[r2SCAN+rVV10] a free-standing (112) film of 6 cation layers cut from anatase (I41/amd) TiO2, with 1 NH3 taken up on each face per 29 Å² cell (remark: not checked against measurements; these methods wrongly put other TiO2 phases below rutile): energy with respect to bulk rutile (P42/mnm) and gas-phase NH₃ at 0 K = 114.2 meV per cation, E_bulk(parent crystal) − E_bulk(rutile, P42/mnm) = -4.3 meV per cation